[GFN1-xTB (tight binding)] In2Al2NP3 (P3m1): volume = 22 Å³/atom
[RPA@r2SCAN] CsNa2P (R3m): energy of formation = -0.4 eV/atom